DFT results

Within r²SCAN+rVV10, the etch step CH3Cl(g) → CH3 (on 1 O) + Cl (on 1 Al) (CH3Cl breaking its C-Cl bond) on bare α-Al2O3(0001) (1.37 nm² cell) is found to have a ΔE_ZPE for the barrier measured from the adsorbed state of -0.02 eV, a zero-point vibrational energy correction to the TS energy, with separated reactants as the zero of energy of 0.03 eV, a ΔZPE_ads (before reaction) of 0.05 eV and a ΔE_ZPE for the reaction, from isolated reactants to product of 0.09 eV. Within ωB97M-V/SMD//B3LYP-D4, F⁻-mediated hydrolysis of the Si–Ge linkage in the SiGe model compound SiH2(GeH3)-GeH3 under aqueous conditions (direct mechanism with no adduct intermediate, 3 additional explicit waters, etchant concentration 1 mol/L) (remark: this method missed its lab check; no saddle was found, so a constrained structure stands in for it) is found to have an electronic energy of the first transition state relative to the separated reactants (Si-O forms, Si-Ge breaks and H transfer) of 43.7 kJ/mol.